Calculated properties

baddeleyite-type hafnia, vacancy–vacancy complex (Va_{O}–Va_{O}), charge +1, spin 1/2, on the O site with 4 Hf at a mean 2.20 Å and the O site with 3 Hf at a mean 2.08 Å, about C1 symmetry, nucleus: Hf with 6 O at 2.03 to 2.22 Å, with the most spin by r²SCAN on HSE06 geometries (remark: hardly checked against measurements for such a metal; the orbital term is left out, and may be large; the isotropic part lacks core polarization) → Hf-177 isotropic HFCC 122 MHz, dipolar ¹⁷⁷Hf hyperfine coupling constant T (A∥ = a_iso + 2T) 10.5 MHz
the transition state for diffusion of O into the Al/Co-terminated CoAl(110) surface, the most weakly bound atom of an adsorbed layer of 10.3 O atoms/nm² (7 per cell), with the others left on the surface, between its most stable site up to 2.15 Å deep and that 2.15 to 4.3 Å deep by rev-vdW-DF2 → maximum displacement of a substrate atom due to all O atoms in the supercell 1.07 Å, total strain energy of the substrate in the simulation cell, arising from all its O atoms 4.01 eV
(N2)_i in a-InGaO (In:Ga = 1:5), void-adjacent site where it sits as molecular N2 in charge state 0, neither N bonded to a metal, EF at the CBM, relative to N2 gas by HISS (remark: a learned potential made the glass; not checked against measurements; without dispersion; one site in one model) → formation energy at charge 0 1.07 eV
vacancy-compensated Tb-doped Pca2₁ HfO2, Tb on 12.5% of cation sites and vacancies on 3.12% of O sites, stress-free, Hf28Tb4O62 SQS supercell, one configuration by HSE (remark: not checked against measurements) → mean optical dielectric constant 4.31
amorphous SiO2 with 4.1 OH per nm², reaction tBuCOOH → O2CtBu* + H* (by O-H scission, opening one of the surface's Si-O bonds; tBuCOOH = pivalic acid), 1.45 nm² cell by ωB97M-V//r²SCAN+rVV10 (remark: r2SCAN+rVV10 missed its lab check on barriers; one patch of a glass that a learned potential made; the slab has a lower form) → activation energy from the adsorbed state 1.20 eV, ΔETS (vs. separated reactants) -0.10 eV
amorphous indium gallium zinc oxide with an atomic ratio of In:Ga:Zn = 2:1:2, O atom (bonded to 3 In; 2.93 Å from the defect) at an O vacancy holding one H (charge +1; as H on metal; the missing O was bonded to 3 In and 1 Ga; nearest metals Ga at 1.8 Å, In at 2.4 Å, In at 2.5 Å, In at 2.5 Å and Ga at 3.6 Å) by r²SCAN (remark: such values missed their lab check; a learned potential made the glass) → C_Q(¹⁷O) 5.26 MHz, EFG tensor asymmetry 0.35
1T-PtSe2 monolayer, free-standing, with one top-side Se point vacancy and one Co atom by r²SCAN+rVV10 (remark: this method missed its lab check) → E_sheet + E_free atom − E_sheet+atom at the most stable site 4.38 eV, energy at the top of the pass-through barrier, relative to the atom far from the sheet -2.40 eV, relative energy of the deepest site (zero: Co atom in its bulk) 0.51 eV, E_f of the penetration transition state (μ_Co = bulk Co) 2.50 eV, energy at the most stable site relative to an adatom on the pristine sheet -2.07 eV, transition-state energy of through-layer migration, adatom on the pristine layer as reference -0.09 eV
the reaction MoCl4* → MoCl3* + Cl* on Si-terminated Mo3Si(110) by rev-vdW-DF2 (remark: this method puts whole depositions too far uphill) → energy of reaction with all species adsorbed separately -0.46 eV